First-principles data

Formula & Space group & Theory & Calculated band gap [eV] & experimental value \\
\hline
Sr$_4$O$_3$F$_2$ & C2/m & r²SCAN & 3.8 & - \\
IrCoW$_2$ & P4/mmm & r²SCAN & 0.0 & - \\
keatite (silicon dioxide) & P4$_3$2$_1$2 & GW (G0W0 from r2SCAN) & 9.6 & SiO2 (amorphous, fused silica): band gap = 8.9 eV \\
C$_4$H$_4$CuN$_3$O$_3$ & Pnma & r2SCAN+rVV10 & 1.1 & - \\
VTiNa$_2$O$_5$ & Cmc2$_1$ & HSE06 & 3.2 & - \\
MnKCsI$_4$ & P2$_1$/m & r2SCAN+U+rVV10 & 3.8 & - \\
IrNi$_2$AgO$_6$ & R3 & HSE06 & 0.0 & - \\
RuMg$_2$H$_6$ & Fm$\bar{3}$m & GW (G0W0 from r2SCAN) & 4.8 & - \\
Al$_2$Ir$_2$FeMnV$_2$ & P$\bar{4}$m2 & r²SCAN & 0.0 & - \\
Cr$_2$GaCsO$_8$ & C2/m & HSE06 & 3.8 & - \\
TiP3O9 & Cc & HSE06 & 3.1 & - \\
CuK$_2$CsO$_2$ & Pnnm & HSE06 & 3.0 & - \\
YIr2Al4 & Pnma & r²SCAN & 0.0 & - \\
NpMnPbO$_5$ & P$\bar{1}$ & r2SCAN+U & 1.5 & - \\
Eu2GdSbO6 & I4/m & HSE06 & 2.4 & - \\
PdSrO$_3$ & Pnma & HSE06 & 1.3 & - \\